At the r2SCAN+U shifted to the HSE06 gap level, RuNiBi2O8 (Cmmm) shows a real part of the refractive index for E ∥ a at 589 nm of 2.44, a n_b(589 nm) of 2.18 and an index of refraction along c at a wavelength of 589 nm of 3.53.